Calculated properties

1. BaB3C5 (Amm2): DFT (PBEsol) volume 13.8 Å³/atom